Relaxed structures from a DFT study of O on C's site at the single Shockley stacking fault (3,1) on (0001) in SiC (P63mc); 4H polytype

They can include metastable forms, forms that only their symmetry keeps from distorting, and reference structures, such as a clean host or a free molecule. Many lattices were held, and may come from another functional. Learned potentials proposed many of the starting structures, and made any amorphous part.

A periodic cell with the fault and a point defect at one site (143 C, 1 O and 144 Si atoms), relaxed in r2SCAN:
288
Lattice="9.2277 -5.3276 0 0 10.6552 0 -1.538 -0.8879 30.2142" pbc="T T T"
Si 3.061 -0.008 0.03
Si 6.138 -0.011 0.006
Si 9.216 -0.007 0.002
Si 7.668 2.64 0
Si 1.524 2.656 0.03
Si 4.6 2.656 0.008
Si 3.061 5.321 0.006
Si 6.123 5.321 0.002
Si 4.602 7.985 0.003
O 8.671 4.997 1.548
C 4.611 -2.66 1.895
C 7.715 -2.69 1.874
C 3.109 0.009 1.91
C 6.163 -0.017 1.897
C 7.672 2.625 1.898
C 1.564 2.697 1.909
C 4.613 2.664 1.898
C 0.001 5.325 1.895
C 3.069 5.349 1.897
C 6.116 5.334 1.899
C 1.526 8.026 1.874
Si 7.667 -4.446 2.498
Si 3.078 -1.754 2.519
Si 6.158 -1.788 2.515
Si 4.623 0.889 2.529
Si 7.688 0.866 2.523
Si 0.02 3.545 2.519
Si 6.143 3.547 2.519
Si 3.083 3.563 2.529
Si 1.531 6.227 2.515
Si 4.598 6.226 2.523
Si -0.024 8.85 2.495
Si 1.587 0.926 2.63
C 7.726 -4.451 4.375
C 3.084 -1.763 4.406
C 6.171 -1.774 4.402
C 4.639 0.897 4.417
C 7.706 0.893 4.408
C 0.015 3.554 4.406
C 3.097 3.57 4.417
C 6.163 3.559 4.408
C 1.549 6.231 4.401
C 4.627 6.228 4.408
C 0.007 8.917 4.372
C 1.607 0.929 4.504
Si 6.174 -3.549 5.023
Si 1.556 -0.857 5.041
Si 4.63 -0.879 5.037
Si 7.709 -0.884 5.038
Si 0.035 1.777 5.042
Si 6.171 1.782 5.041
Si 1.554 4.449 5.038
Si 7.7 4.446 5.037
Si 4.629 4.454 5.042
Si 0.013 7.121 5.022
Si 3.089 7.118 5.038
Si 3.118 1.801 5.073
C 6.175 -3.543 6.921
C 1.555 -0.88 6.935
C 4.631 -0.877 6.933
C 7.708 -0.877 6.931
C 0.015 1.788 6.936
C 6.174 1.787 6.934
C 1.556 4.45 6.933
C 4.635 4.454 6.935
C 7.709 4.451 6.927
C 0.019 7.121 6.92
C 3.094 7.114 6.93
C 3.115 1.799 6.963
Si 7.71 -4.429 7.555
Si 3.092 -1.766 7.556
Si 6.17 -1.767 7.551
Si 1.563 0.903 7.553
Si 4.639 0.9 7.566
Si 7.71 0.9 7.552
Si 0.017 3.562 7.556
Si 3.099 3.568 7.567
Si 6.17 3.563 7.555
Si 1.555 6.228 7.551
Si 4.634 6.228 7.552
Si 0.019 8.892 7.555
C 7.704 -4.432 9.443
C 3.091 -1.767 9.444
C 6.168 -1.768 9.441
C 1.554 0.898 9.444
C 7.707 0.897 9.441
C 0.015 3.561 9.444
C 6.167 3.561 9.443
C 1.552 6.226 9.44
C 4.63 6.227 9.441
C 0.014 8.888 9.442
C 4.634 0.894 9.451
C 3.091 3.566 9.451
Si 4.629 -2.654 10.073
Si 7.705 -2.656 10.072
Si 0.015 0.009 10.072
Si 3.091 0.009 10.074
Si 6.169 0.007 10.074
Si 1.553 2.673 10.074
Si 4.629 2.673 10.075
Si 7.704 2.672 10.073
Si 0.015 5.337 10.073
Si 3.09 5.34 10.074
Si 6.166 5.337 10.073
Si 1.552 8.001 10.072
C 4.625 -2.657 11.967
C 7.701 -2.658 11.967
C 0.011 0.007 11.967
C 3.087 0.006 11.968
C 6.165 0.006 11.968
C 1.549 2.671 11.968
C 4.625 2.671 11.968
C 7.7 2.67 11.967
C 0.012 5.335 11.967
C 3.087 5.337 11.968
C 6.162 5.334 11.967
C 1.548 7.999 11.967
Si 7.7 -4.434 12.59
Si 3.086 -1.77 12.59
Si 6.163 -1.77 12.591
Si 1.548 0.894 12.59
Si 4.625 0.894 12.59
Si 7.701 0.894 12.591
Si 0.01 3.558 12.59
Si 3.086 3.559 12.59
Si 6.162 3.558 12.59
Si 1.548 6.223 12.591
Si 4.624 6.223 12.591
Si 0.01 8.886 12.59
C 7.696 -4.436 14.479
C 3.082 -1.772 14.479
C 6.159 -1.772 14.479
C 1.544 0.892 14.479
C 4.621 0.892 14.479
C 7.697 0.892 14.479
C 0.006 3.556 14.479
C 3.082 3.556 14.479
C 6.158 3.556 14.479
C 1.544 6.22 14.479
C 4.621 6.22 14.479
C 0.007 8.883 14.479
Si 6.158 -3.548 15.104
Si 1.544 -0.884 15.103
Si 4.62 -0.884 15.103
Si 7.696 -0.884 15.104
Si 0.006 1.78 15.103
Si 3.082 1.78 15.103
Si 6.158 1.78 15.104
Si 1.544 4.444 15.103
Si 4.62 4.443 15.104
Si 7.696 4.443 15.103
Si 0.006 7.107 15.104
Si 3.082 7.107 15.104
C 6.154 -3.55 16.992
C 1.54 -0.886 16.992
C 4.616 -0.886 16.992
C 7.692 -0.886 16.992
C 0.002 1.777 16.992
C 3.078 1.777 16.992
C 6.154 1.777 16.992
C 1.54 4.441 16.992
C 4.616 4.441 16.992
C 7.692 4.441 16.992
C 0.002 7.105 16.992
C 3.078 7.105 16.992
Si 4.615 -2.663 17.621
Si 7.691 -2.663 17.621
Si 0.001 0.001 17.621
Si 3.077 0.001 17.621
Si 6.153 0.001 17.621
Si 1.539 2.665 17.621
Si 4.615 2.665 17.621
Si 7.691 2.665 17.622
Si 0.002 5.329 17.621
Si 3.077 5.329 17.621
Si 6.153 5.329 17.622
Si 1.539 7.993 17.621
C 4.611 -2.665 19.515
C 7.688 -2.665 19.515
C -0.002 -0.001 19.515
C 3.073 -0.001 19.515
C 6.149 -0.001 19.515
C 1.536 2.662 19.514
C 4.611 2.663 19.515
C 7.688 2.663 19.515
C -0.002 5.326 19.515
C 3.073 5.326 19.515
C 6.15 5.327 19.515
C 1.536 7.991 19.515
Si 6.149 -3.553 20.143
Si 1.535 -0.889 20.143
Si 4.61 -0.889 20.143
Si 7.687 -0.89 20.143
Si -0.003 1.774 20.143
Si 3.073 1.774 20.143
Si 6.149 1.774 20.143
Si 1.535 4.437 20.143
Si 4.611 4.438 20.143
Si 7.687 4.438 20.143
Si -0.003 7.102 20.143
Si 3.073 7.102 20.143
C 6.145 -3.555 22.036
C 1.531 -0.892 22.037
C 4.605 -0.891 22.036
C 7.683 -0.892 22.036
C -0.007 1.772 22.037
C 3.069 1.772 22.037
C 6.145 1.772 22.036
C 1.531 4.434 22.036
C 4.607 4.436 22.037
C 7.683 4.436 22.037
C -0.007 7.099 22.036
C 3.069 7.099 22.036
Si 4.606 -2.667 22.659
Si 7.682 -2.668 22.66
Si -0.007 -0.004 22.661
Si 3.067 -0.004 22.662
Si 6.143 -0.005 22.659
Si 1.53 2.658 22.662
Si 4.606 2.659 22.659
Si 7.683 2.659 22.659
Si -0.007 5.323 22.659
Si 3.068 5.323 22.659
Si 6.144 5.324 22.659
Si 1.531 7.987 22.66
C 4.602 -2.669 24.546
C 7.68 -2.67 24.548
C -0.011 -0.006 24.549
C 6.139 -0.007 24.546
C 4.602 2.657 24.547
C 7.68 2.657 24.547
C -0.01 5.32 24.545
C 3.063 5.32 24.546
C 6.141 5.323 24.547
C 1.527 7.986 24.548
C 3.063 -0.005 24.551
C 1.527 2.655 24.552
Si 7.68 -4.446 25.178
Si 3.065 -1.781 25.179
Si 6.141 -1.783 25.177
Si 1.523 0.879 25.187
Si 4.601 0.881 25.179
Si 7.678 0.877 25.171
Si -0.01 3.545 25.179
Si 3.064 3.544 25.179
Si 6.139 3.544 25.173
Si 1.526 6.21 25.177
Si 4.599 6.211 25.172
Si -0.011 8.874 25.178
C 7.675 -4.447 27.074
C 3.063 -1.781 27.073
C 6.139 -1.787 27.071
C 1.516 0.875 27.089
C 4.598 0.88 27.074
C 7.675 0.87 27.061
C -0.011 3.543 27.072
C 3.061 3.542 27.074
C 6.137 3.543 27.065
C 1.523 6.21 27.071
C 4.592 6.211 27.062
C -0.014 8.87 27.074
Si 4.599 -2.671 27.693
Si 7.68 -2.67 27.697
Si -0.026 -0.015 27.713
Si 3.061 -0.009 27.705
Si 6.136 -0.012 27.693
Si 7.675 2.642 27.67
Si 1.523 2.655 27.705
Si 4.599 2.656 27.697
Si -0.013 5.318 27.693
Si 3.058 5.32 27.694
Si 6.126 5.325 27.671
Si 1.527 7.986 27.697
C 4.601 -2.673 29.581
C 7.683 -2.67 29.583
C -0.051 -0.029 29.637
C 3.056 -0.008 29.591
C 6.135 -0.015 29.579
C 7.672 2.627 29.551
C 1.522 2.651 29.59
C 4.601 2.657 29.585
C -0.014 5.32 29.581
C 3.056 5.321 29.579
C 6.113 5.33 29.553
C 1.529 7.989 29.584
Si 7.603 4.387 30.106
Si 6.145 -3.554 30.198
Si -0.005 7.098 30.197

A periodic cell with the fault and a point defect at one site (143 C, 1 O and 144 Si atoms), relaxed in r2SCAN:
288
Lattice="9.2277 -5.3276 0 0 10.6552 0 -1.538 -0.8879 30.2142" pbc="T T T"
C 4.617 -2.665 1.896
C 7.714 -2.687 1.901
C 3.043 -0.009 1.9
C 6.152 0.001 1.891
C 1.514 2.641 1.9
C 4.612 2.663 1.896
C 7.698 2.697 1.901
C 0 5.331 1.896
C 3.076 5.328 1.891
C 6.185 5.319 1.901
C 1.53 8.025 1.901
O 0 0.001 2.199
Si 3.084 -1.78 2.528
Si 6.154 -1.78 2.518
Si 4.609 0.889 2.518
Si 7.693 0.893 2.518
Si 3.074 3.548 2.518
Si 6.145 3.548 2.528
Si 0 3.561 2.528
Si 1.536 6.22 2.518
Si 4.619 6.217 2.518
Si 7.656 -4.42 2.562
Si 1.572 0.908 2.562
Si 0 8.841 2.562
C 7.692 -4.44 4.42
C 3.079 -1.776 4.415
C 6.154 -1.776 4.409
C 1.536 0.888 4.42
C 4.612 0.887 4.408
C 7.689 0.891 4.408
C 0 3.556 4.415
C 3.074 3.552 4.408
C 6.149 3.551 4.415
C 1.539 6.219 4.409
C 4.616 6.215 4.408
C 0 8.883 4.42
Si 6.145 -3.547 5.049
Si 4.617 -0.887 5.044
Si 7.689 -0.885 5.044
Si 3.083 1.781 5.048
Si 6.15 1.775 5.044
Si 1.539 4.443 5.044
Si 4.611 4.44 5.044
Si 0 7.096 5.049
Si 3.078 7.103 5.044
Si 1.547 -0.892 5.054
Si 0 1.786 5.054
Si 7.682 4.436 5.054
C 6.152 -3.551 6.936
C 1.538 -0.887 6.938
C 4.615 -0.887 6.934
C 7.689 -0.886 6.934
C 0 1.777 6.938
C 3.076 1.777 6.936
C 6.151 1.776 6.934
C 1.539 4.441 6.934
C 4.613 4.441 6.934
C 7.689 4.441 6.938
C 0 7.105 6.936
C 3.076 7.104 6.934
Si 7.689 -4.438 7.564
Si 3.078 -1.776 7.562
Si 6.152 -1.774 7.562
Si 1.539 0.889 7.564
Si 4.615 0.888 7.562
Si 7.689 0.889 7.562
Si 0 3.556 7.562
Si 3.076 3.554 7.562
Si 6.149 3.551 7.562
Si 1.539 6.216 7.562
Si 4.613 6.216 7.562
Si 0 8.88 7.564
C 7.69 -4.439 9.445
C 3.076 -1.775 9.444
C 6.152 -1.775 9.444
C 1.538 0.889 9.445
C 4.614 0.889 9.444
C 7.69 0.889 9.444
C 0 3.553 9.444
C 3.076 3.552 9.444
C 6.151 3.552 9.444
C 1.538 6.217 9.444
C 4.614 6.216 9.444
C 0 8.88 9.445
Si 4.614 -2.663 10.078
Si 7.69 -2.662 10.078
Si 0 0.001 10.078
Si 3.076 0.001 10.078
Si 6.152 0.001 10.077
Si 1.538 2.665 10.078
Si 4.614 2.664 10.078
Si 7.689 2.664 10.078
Si 0 5.329 10.078
Si 3.076 5.328 10.077
Si 6.151 5.328 10.078
Si 1.538 7.992 10.078
C 4.614 -2.663 11.966
C 7.69 -2.663 11.966
C 0 0.001 11.966
C 3.076 0 11.966
C 6.152 0.001 11.966
C 1.538 2.665 11.966
C 4.614 2.664 11.966
C 7.69 2.664 11.966
C 0 5.328 11.966
C 3.076 5.328 11.966
C 6.152 5.328 11.966
C 1.538 7.992 11.966
Si 7.69 -4.439 12.593
Si 3.076 -1.775 12.593
Si 6.152 -1.775 12.593
Si 1.538 0.889 12.593
Si 4.614 0.889 12.593
Si 7.69 0.888 12.593
Si 0 3.553 12.593
Si 3.076 3.552 12.593
Si 6.152 3.552 12.593
Si 1.538 6.216 12.593
Si 4.614 6.216 12.593
Si 0 8.88 12.593
C 7.69 -4.439 14.475
C 3.076 -1.775 14.476
C 6.152 -1.775 14.475
C 1.538 0.888 14.475
C 4.614 0.888 14.475
C 7.69 0.888 14.476
C 0 3.552 14.475
C 3.076 3.552 14.475
C 6.152 3.552 14.475
C 1.538 6.216 14.475
C 4.614 6.216 14.475
C 0 8.88 14.475
Si 6.152 -3.551 15.104
Si 1.538 -0.888 15.104
Si 4.614 -0.888 15.104
Si 7.69 -0.888 15.104
Si 0 1.776 15.104
Si 3.076 1.776 15.104
Si 6.152 1.776 15.104
Si 1.538 4.44 15.104
Si 4.614 4.44 15.104
Si 7.69 4.44 15.104
Si 0 7.104 15.104
Si 3.076 7.104 15.104
C 6.152 -3.552 16.986
C 1.538 -0.888 16.987
C 4.614 -0.888 16.986
C 7.69 -0.888 16.986
C 0 1.776 16.987
C 3.076 1.776 16.986
C 6.152 1.776 16.987
C 1.538 4.44 16.986
C 4.614 4.44 16.987
C 7.69 4.44 16.986
C 0 7.103 16.986
C 3.076 7.104 16.986
Si 4.614 -2.664 17.619
Si 7.69 -2.664 17.62
Si 0 0 17.62
Si 3.076 0 17.619
Si 6.152 0 17.619
Si 1.538 2.664 17.619
Si 4.614 2.664 17.62
Si 7.69 2.664 17.62
Si 0 5.328 17.62
Si 3.076 5.327 17.619
Si 6.152 5.328 17.62
Si 1.538 7.991 17.62
C 4.614 -2.664 19.507
C 7.69 -2.664 19.508
C 0 0 19.508
C 3.076 -0.001 19.507
C 6.152 0 19.507
C 1.538 2.664 19.507
C 4.613 2.663 19.508
C 7.69 2.664 19.508
C 0.001 5.328 19.507
C 3.076 5.327 19.507
C 6.152 5.328 19.508
C 1.539 7.991 19.508
Si 6.152 -3.552 20.14
Si 1.538 -0.888 20.14
Si 4.614 -0.888 20.14
Si 7.69 -0.887 20.139
Si 0 1.776 20.14
Si 3.075 1.775 20.139
Si 6.152 1.776 20.14
Si 1.538 4.44 20.14
Si 4.614 4.439 20.14
Si 7.69 4.439 20.14
Si 0 7.103 20.14
Si 3.078 7.103 20.139
C 6.153 -3.551 22.028
C 1.539 -0.889 22.028
C 4.614 -0.888 22.028
C 7.69 -0.885 22.026
C 0 1.777 22.028
C 3.074 1.774 22.026
C 6.151 1.776 22.028
C 1.539 4.439 22.028
C 4.614 4.439 22.028
C 7.69 4.44 22.028
C 0.001 7.103 22.028
C 3.08 7.102 22.026
Si 4.616 -2.664 22.656
Si 7.69 -2.659 22.651
Si 0.001 0 22.655
Si 3.076 -0.001 22.656
Si 6.152 0.001 22.656
Si 1.537 2.664 22.656
Si 4.611 2.661 22.651
Si 7.69 2.663 22.655
Si 0.001 5.328 22.656
Si 3.077 5.326 22.656
Si 6.152 5.328 22.655
Si 1.542 7.989 22.651
C 4.616 -2.663 24.54
C 7.691 -2.656 24.53
C 0.001 0 24.537
C 3.076 -0.002 24.54
C 6.151 0.001 24.54
C 1.537 2.664 24.54
C 4.608 2.66 24.53
C 7.691 2.663 24.536
C 0.002 5.329 24.54
C 3.077 5.326 24.54
C 6.152 5.328 24.536
C 1.545 7.988 24.53
Si 7.691 -4.431 25.162
Si 3.078 -1.778 25.172
Si 6.154 -1.774 25.172
Si 1.539 0.888 25.177
Si 4.612 0.888 25.172
Si 7.69 0.888 25.177
Si 3.076 3.55 25.172
Si 6.145 3.547 25.162
Si 0 3.554 25.172
Si 1.541 6.215 25.172
Si 4.614 6.216 25.177
Si 0.009 8.875 25.162
C 7.69 -4.405 27.036
C 6.123 3.535 27.036
C 0.03 8.862 27.036
C 3.082 -1.778 27.07
C 6.152 -1.77 27.07
C 1.532 0.884 27.06
C 4.61 0.885 27.07
C 7.691 0.896 27.061
C 3.071 3.55 27.07
C 0.001 3.557 27.07
C 1.543 6.212 27.07
C 4.621 6.212 27.06
Si 4.62 -2.673 27.683
Si 7.69 -2.659 27.678
Si -0.048 -0.028 27.687
Si 3.066 0 27.683
Si 6.158 0.009 27.683
Si 1.533 2.655 27.683
Si 4.61 2.662 27.678
Si 7.69 2.72 27.687
Si -0.004 5.337 27.683
Si 3.087 5.327 27.683
Si 6.201 5.3 27.687
Si 1.543 7.989 27.678
Si 7.69 4.44 29.547
C 4.613 -2.66 29.586
C 7.69 -2.668 29.586
C 0.063 0.036 29.587
C 3.08 0 29.586
C 6.15 -0.003 29.586
C 7.69 2.592 29.587
C 1.54 2.667 29.586
C 4.618 2.666 29.586
C 0.002 5.325 29.586
C 3.073 5.328 29.586
C 6.09 5.364 29.587
C 1.535 7.994 29.586
Si 3.078 -3.552 30.201
Si 6.145 -3.554 30.203
Si 1.54 -0.881 30.203
Si 4.614 -0.888 30.194
Si 0.007 1.774 30.203
Si 3.075 1.776 30.2
Si 6.158 1.772 30.203
Si -1.537 4.442 30.201
Si 1.538 4.44 30.194
Si 4.613 4.447 30.203
Si -0.005 7.099 30.203

A periodic cell with the fault and a point defect at one site (143 C, 1 O and 144 Si atoms), relaxed in r2SCAN:
288
Lattice="9.2277 -5.3276 0 0 10.6552 0 -1.538 -0.8879 30.2142" pbc="T T T"
Si 3.074 -0.016 0.006
Si 6.143 -0.002 0.016
Si 9.22 -0.001 0.003
Si 1.523 2.67 0.007
Si 4.611 2.663 -0.001
Si 3.069 5.322 0.016
Si 4.609 7.986 0.003
O 8.967 5.178 1.769
C 4.615 -2.666 1.894
C 7.709 -2.691 1.884
C 3.111 -0.048 1.864
C 6.157 -0.001 1.901
C 1.514 2.719 1.864
C 4.644 2.682 1.871
C 7.68 2.657 1.889
C -0.002 5.33 1.894
C 3.078 5.333 1.901
C 6.141 5.323 1.888
C 1.524 8.022 1.884
Si 7.62 -4.429 2.518
Si 3.081 -1.773 2.523
Si 6.149 -1.772 2.522
Si 7.685 0.875 2.523
Si 6.145 3.549 2.523
Si 0.005 3.556 2.523
Si 1.539 6.212 2.522
Si 4.6 6.219 2.523
Si -0.026 8.814 2.518
Si 4.58 0.926 2.559
Si 3.091 3.504 2.559
Si 2.083 1.203 2.756
C 7.712 -4.45 4.372
C 3.083 -1.767 4.406
C 6.167 -1.776 4.403
C 4.661 0.876 4.438
C 7.705 0.894 4.405
C 0.011 3.554 4.406
C 3.089 3.599 4.438
C 6.157 3.555 4.408
C 1.545 6.229 4.403
C 4.627 6.226 4.405
C 0.002 8.905 4.372
C 1.519 0.877 4.481
Si 6.162 -3.546 5.023
Si 1.543 -0.881 5.042
Si 4.633 -0.883 5.046
Si 7.7 -0.882 5.038
Si 0.008 1.777 5.042
Si 3.102 1.791 4.979
Si 7.692 4.441 5.035
Si 1.552 4.454 5.046
Si 0.01 7.11 5.023
Si 3.086 7.11 5.038
Si 6.17 1.773 5.05
Si 4.62 4.456 5.05
C 6.169 -3.548 6.919
C 1.549 -0.887 6.932
C 4.624 -0.886 6.937
C 7.699 -0.879 6.93
C 0.006 1.785 6.932
C 3.098 1.789 6.923
C 6.169 1.787 6.939
C 1.545 4.447 6.937
C 4.632 4.449 6.939
C 7.704 4.448 6.925
C 0.012 7.117 6.92
C 3.088 7.108 6.93
Si 1.561 0.901 7.541
Si 7.704 -4.432 7.554
Si 3.087 -1.772 7.556
Si 6.163 -1.77 7.552
Si 4.62 0.9 7.551
Si 7.702 0.898 7.553
Si 0.008 3.56 7.556
Si 3.089 3.552 7.551
Si 6.165 3.56 7.558
Si 1.549 6.222 7.552
Si 4.628 6.221 7.553
Si 0.013 8.888 7.555
C 7.699 -4.435 9.441
C 3.085 -1.771 9.444
C 6.162 -1.773 9.441
C 1.548 0.894 9.436
C 4.625 0.892 9.443
C 7.702 0.894 9.441
C 0.008 3.557 9.444
C 3.086 3.56 9.443
C 6.163 3.558 9.445
C 1.546 6.223 9.441
C 4.625 6.223 9.441
C 0.008 8.885 9.442
Si 4.623 -2.658 10.072
Si 7.699 -2.659 10.072
Si 0.011 0.007 10.069
Si 3.085 0.007 10.069
Si 6.161 0.005 10.07
Si 1.548 2.669 10.069
Si 4.622 2.669 10.07
Si 7.699 2.669 10.073
Si 0.01 5.333 10.072
Si 3.085 5.333 10.07
Si 6.161 5.333 10.073
Si 1.547 7.997 10.072
C 4.621 -2.659 11.967
C 7.697 -2.661 11.966
C 0.007 0.004 11.965
C 3.083 0.004 11.965
C 6.16 0.003 11.965
C 1.545 2.668 11.965
C 4.621 2.668 11.966
C 7.697 2.667 11.967
C 0.008 5.332 11.966
C 3.083 5.333 11.965
C 6.158 5.332 11.967
C 1.544 7.996 11.966
Si 7.696 -4.436 12.589
Si 3.082 -1.772 12.588
Si 6.159 -1.772 12.589
Si 1.545 0.892 12.588
Si 4.621 0.892 12.587
Si 7.697 0.891 12.589
Si 0.007 3.555 12.588
Si 3.082 3.556 12.587
Si 6.158 3.555 12.589
Si 1.545 6.22 12.589
Si 4.62 6.22 12.589
Si 0.006 8.883 12.589
C 7.694 -4.437 14.478
C 3.08 -1.773 14.478
C 6.156 -1.773 14.478
C 1.542 0.89 14.478
C 4.618 0.89 14.477
C 7.694 0.89 14.479
C 0.004 3.554 14.478
C 3.08 3.554 14.478
C 6.156 3.554 14.478
C 1.542 6.218 14.478
C 4.618 6.218 14.478
C 0.004 8.882 14.478
Si 6.156 -3.549 15.102
Si 1.542 -0.886 15.102
Si 4.618 -0.886 15.102
Si 7.694 -0.886 15.102
Si 0.004 1.778 15.102
Si 3.08 1.778 15.101
Si 6.156 1.778 15.102
Si 1.542 4.442 15.102
Si 4.618 4.442 15.102
Si 7.694 4.442 15.102
Si 0.004 7.106 15.102
Si 3.08 7.106 15.102
C 6.153 -3.551 16.992
C 1.54 -0.887 16.992
C 4.616 -0.887 16.992
C 7.692 -0.887 16.992
C 0.002 1.777 16.992
C 3.077 1.777 16.991
C 6.153 1.777 16.992
C 1.54 4.441 16.992
C 4.615 4.441 16.992
C 7.691 4.441 16.992
C 0.002 7.105 16.992
C 3.078 7.105 16.992
Si 4.615 -2.663 17.621
Si 7.691 -2.663 17.621
Si 0.001 0.001 17.62
Si 3.077 0.001 17.621
Si 6.153 0.001 17.621
Si 1.539 2.665 17.621
Si 4.615 2.664 17.62
Si 7.691 2.665 17.621
Si 0.001 5.328 17.621
Si 3.077 5.328 17.621
Si 6.153 5.328 17.621
Si 1.539 7.992 17.621
C 4.613 -2.664 19.515
C 7.689 -2.664 19.515
C -0.001 0 19.515
C 3.075 0 19.515
C 6.151 0 19.515
C 1.537 2.663 19.515
C 4.613 2.663 19.515
C 7.689 2.663 19.515
C -0.001 5.327 19.515
C 3.075 5.327 19.515
C 6.151 5.327 19.515
C 1.537 7.991 19.515
Si 6.151 -3.552 20.143
Si 1.537 -0.888 20.143
Si 4.613 -0.888 20.143
Si 7.689 -0.889 20.143
Si -0.001 1.775 20.143
Si 3.075 1.775 20.143
Si 6.151 1.775 20.143
Si 1.537 4.439 20.143
Si 4.613 4.439 20.143
Si 7.689 4.439 20.143
Si -0.001 7.103 20.142
Si 3.075 7.103 20.143
C 6.149 -3.553 22.037
C 1.534 -0.89 22.038
C 4.61 -0.889 22.038
C 7.687 -0.89 22.037
C -0.003 1.774 22.038
C 3.073 1.774 22.038
C 6.149 1.775 22.037
C 1.535 4.437 22.038
C 4.611 4.438 22.037
C 7.687 4.438 22.038
C -0.003 7.102 22.037
C 3.073 7.102 22.037
Si 4.61 -2.666 22.66
Si 7.686 -2.666 22.66
Si -0.003 -0.002 22.661
Si 3.071 -0.001 22.661
Si 6.149 -0.001 22.66
Si 1.534 2.661 22.661
Si 4.611 2.662 22.66
Si 7.687 2.662 22.659
Si -0.004 5.326 22.66
Si 3.073 5.326 22.66
Si 6.148 5.326 22.659
Si 1.534 7.99 22.66
C 4.608 -2.667 24.548
C 7.684 -2.667 24.55
C 6.147 -0.002 24.548
C 4.609 2.661 24.548
C 7.685 2.661 24.549
C -0.006 5.325 24.548
C 3.071 5.325 24.548
C 6.147 5.326 24.549
C 1.532 7.989 24.549
C -0.006 -0.003 24.551
C 3.069 -0.002 24.551
C 1.532 2.659 24.551
Si 7.685 -4.443 25.179
Si 3.071 -1.779 25.178
Si 6.145 -1.778 25.177
Si 1.529 0.883 25.185
Si 4.608 0.885 25.178
Si 7.684 0.885 25.178
Si -0.005 3.549 25.178
Si 3.07 3.548 25.178
Si 6.147 3.549 25.175
Si 1.532 6.211 25.177
Si 4.608 6.213 25.178
Si -0.006 8.877 25.179
C 7.682 -4.443 27.077
C 3.07 -1.78 27.071
C 6.143 -1.778 27.069
C 1.524 0.88 27.086
C 4.606 0.884 27.07
C 7.683 0.885 27.076
C -0.007 3.549 27.071
C 3.068 3.547 27.07
C 6.147 3.549 27.071
C 1.531 6.21 27.069
C 4.607 6.211 27.076
C -0.007 8.875 27.078
Si 4.607 -2.665 27.697
Si 7.681 -2.662 27.691
Si -0.015 -0.009 27.709
Si 3.069 -0.005 27.7
Si 6.142 -0.004 27.695
Si 1.53 2.661 27.7
Si 4.606 2.66 27.689
Si 7.682 2.66 27.69
Si -0.005 5.323 27.697
Si 3.067 5.322 27.695
Si 6.144 5.324 27.69
Si 1.535 7.984 27.691
C 4.608 -2.667 29.584
C 7.681 -2.662 29.573
C -0.03 -0.017 29.631
C 3.065 -0.005 29.582
C 6.142 -0.005 29.581
C 1.528 2.658 29.582
C 4.609 2.661 29.57
C 7.679 2.658 29.595
C -0.007 5.325 29.584
C 3.067 5.322 29.581
C 6.141 5.322 29.595
C 1.534 7.984 29.573
Si 6.149 -3.546 30.208
Si 6.132 1.763 30.21
Si 4.592 4.43 30.21
Si 7.653 4.419 30.171
Si 0.004 7.099 30.208
